Mo7Cr in R-3m by r²SCAN -> ΔH_f 0.06 eV/atom